A neutral Pt-on-In antisite (4-fold site) in ScPtIn₂ [C2/m, no. 12] (32-atom cell, from the pure elements) was studied in WC (remark: doubtful: it includes the strain energy of another functional's geometry), where its energy of formation equals -0.46 eV.

Within LDA, a neutral In self-interstitial in InAl₆P₇ [I4̄m2, no. 119] (28-atom cell, from the pure elements) (remark: doubtful: it includes the strain energy of another functional's geometry) is found to have an energy of formation of 3.36 eV.

Within r2SCAN+D3(BJ)-ATM+SOC, a neutral vacant Ag site in AgInBi [F4̄3m, no. 216] (24-atom cell, from the pure elements) is found to have an energy of formation of 0.00 eV.

Within TPSS, a neutral vacant Fe site in ThFe₄P₁₂ [Im3̄, no. 204] (34-atom cell, from the pure elements) (remark: doubtful: it includes the strain energy of another functional's geometry) is found to have an energy of formation of 4.72 eV.

Within SCAN, a neutral vacant O site in MgZnO₂ [I4̄2d, no. 122] (under +0.75% of biaxial strain in the (001) plane, 32-atom cell, from the pure elements) (remark: doubtful: it includes the strain energy of another functional's geometry) is found to have an energy of formation of 5.32 eV.

A neutral vacant N site (next to 6 Ta) in Ta₅Nb₃C₂N₂ [P3m1, no. 156] (48-atom cell, from the pure elements) was studied in PBEsol, where its energy of formation equals 3.59 eV.

A neutral vacant Te site (site 2 of 2) in Zr₂Te [C2/m, no. 12] (36-atom cell, Zr-rich) was studied in r2SCAN+SOC (remark: doubtful: it includes the strain energy of another functional's geometry), where its energy of formation equals 1.46 eV.

Within r2SCAN, a neutral Mg self-interstitial in BaMgAu [P31m, no. 157] (27-atom cell, from the pure elements) is found to have an energy of formation of 1.34 eV.

A neutral interstitial Cu atom in CdHg₂S₂Se [C2, no. 5] (24-atom cell, from the pure elements) was studied in HSE06+D3(BJ) (remark: doubtful: it includes the strain energy of another functional's geometry), where its energy of formation equals 1.24 eV.

Within optPBE-vdW, a neutral Ca-on-As antisite in Ca₃AsP₂ [P6̄2m, no. 189] (36-atom cell, from the pure elements) (remark: doubtful: it includes the strain energy of another functional's geometry) is found to have an energy of formation of 3.82 eV.

Within PBEsol, a neutral Y-on-Zn antisite in YRhZn [P31m, no. 157] (27-atom cell, from the pure elements) is found to have an energy of formation of 0.41 eV.

Within PBEsol, a neutral Ba self-interstitial in BaZn₂Bi₂ [I4/mmm, no. 139] (25-atom cell, from the pure elements) (remark: doubtful) is found to have an energy of formation of 2.03 eV.

Within PBEsol, a neutral Fe vacancy (next to 3 Fe and 7 Ga) in ScFe5Ga7 [Cm] (26-atom cell, from the pure elements) is found to have an energy of formation of 1.25 eV.

A neutral Ga interstitial in La2PtZn3Ga4 [P-4m2] (30-atom cell, from the pure elements) was studied in PBEsol, where its energy of formation equals 1.46 eV.

A neutral Cd-on-Hg antisite in Mg3Cd2HgTe6 [P3m1] (48-atom cell, from the pure elements) was studied in HSE06 (remark: doubtful: it includes the strain energy of another functional's geometry), where its energy of formation equals -0.62 eV.

A neutral In self-interstitial in In₂Te [P3̄m1, no. 164] (54-atom cell, In-rich) was studied in SevenNet-l3i5 (machine-learned potential) (remark: doubtful: it relaxed to a cell whose proportions differ from the given one's by over 8%), where its energy of formation equals 0.45 eV.